Calculated properties

| crystal | symmetry | method | computed E<sub>gap</sub> [eV] | observed |
|---|---|---|---|---|
| Ruddlesden-Popper HfSr<sub>2</sub>O<sub>4</sub> | - | HSE06 | 5.27 | - |
| Sc<sub>3</sub>AuO<sub>6</sub> | P-1 | HSE06 | 3.53 | - |
| stannite HgCu<sub>2</sub>SiTe<sub>4</sub> | - | PBEsol | 0.00 | - |
| In<sub>3</sub>Ru | P4<sub>2</sub>/mnm | evGW0 | 0.51 | - |
| PtSeS | P3m1 | HSE06 | 0.55 | - |
| Ga<sub>3</sub>InO<sub>6</sub> | Cm | DD-r2SCANH with spin-orbit coupling | 4.53 | (In0.25Ga0.75)2O3 (alloy): band gap 4.55 eV (film) |
| Cd2TeS | Pmc21 | HSE06 | 1.53 | - |
| MgSb4O8 | P-1 | DD-r2SCANH with spin-orbit coupling | 3.07 | - |
| Sr16Ni15PdO48 | Cm | r2SCAN+U | 1.94 | - |
| ZnAgPO<sub>4</sub> | P2<sub>1</sub>/c | HSE06 | 3.60 | - |
| Cs12RhIr3F28 | Immm | HSE06 | 0.96 | - |
| Sr<sub>7</sub>Ag<sub>8</sub>InAs<sub>8</sub>O<sub>32</sub> | P1 | HSE06 | 0.00 | - |
| HgSb<sub>2</sub>O<sub>6</sub> | P-31m | HSE06 | 2.15 | - |
| Al<sub>6</sub>MnLu<sub>17</sub>O<sub>36</sub> | P1 | HSE06 | 2.98 | - |
| AlLi<sub>5</sub>Cl<sub>8</sub> | Cmmm | HSE06 | 6.80 | - |
| NbTl<sub>3</sub>Te<sub>4</sub> | I-43m | HSE06 with spin-orbit coupling | 1.55 | - |